DFT results

When the etch step (*O)SiF3 + ClF3(g) → *OClF2 + SiF4(g) (ClF3 breaking the last Si-O back bond; once the site has reacted with 1 HF) on α-quartz SiO2(0001) slab terminated with 9.7 fluorine atoms per nm² (1.44 nm² supercell) is calculated with r²SCAN+rVV10, the zero-point energy term in the adsorption energy of the pre-reaction complex is 0.02 eV and the change in zero-point energy from isolated reactants to isolated products is 0.00 eV.